Computed values

1. aragonite-type SrCO3: vdW-DF-cx elastic constant C33 106 GPa, elastic constant C44 38.5 GPa, elastic constant C66 26.8 GPa